First-principles data

1. InAlTe$_2$ (indium aluminum telluride) in No. 140: PBEsol density 5.697 g/cm³, mean distance to the nearest neighbour 2.818 Å, lattice constant a 8.331 Å, lattice constant c 6.670 Å, mean distance from the Te site to its 2 nearest neighbours 2.645 Å